Formula & Symmetry & Case & Method & Remark & Result \\
\hline
Ge2PbC3 & - & 2D sheet, +1.2% equibiaxial in-plane strain & PET-MAD-S 1.6 (machine-learned potential) & - & strain-induced change in total energy 4.054 meV/atom; mean normal membrane stress (tension positive) 4.074 N/m \\
GeTi2O6 & C2 & - & DFT-PBEsol & doubtful: it includes the strain energy of another functional's geometry & formation enthalpy -2.59 eV/atom \\